Calculated properties

With r²SCAN+rVV10, we obtain for Sr/Si co-substituted GaN in the layered hexagonal phase, kept flat, with cation-site fractions of 4.17% and 4.17%, respectively (0 GPa, Ga44Sr2Si2N48 quasirandom supercell, single configuration) a Ga effective coordination number of 3.6, an average bond distance of Ga to its bonded neighbors of 1.947 Å, a Sr effective coordination number of 4.6, an average bond distance of Sr to its bonded neighbors of 2.336 Å, a Si effective coordination number of 4.5 and an average bond distance of Si to its bonded neighbors of 1.863 Å.
Calculations on Be+Zr co-substituted GaN in the zinc blende structure (cation site fractions: Be 16.7%, Zr 16.7%) (0 GPa, Ga32Be8Zr8N48 quasirandom supercell, single configuration) with r²SCAN+rVV10 yield a Ga effective coordination number of 4.0, an average bond distance of Ga to its bonded neighbors of 1.950 Å, a Zr effective coordination number of 4.0, an average bond distance of Zr to its bonded neighbors of 2.057 Å, a Be effective coordination number of 3.9 and an average bond distance of Be to its bonded neighbors of 1.818 Å.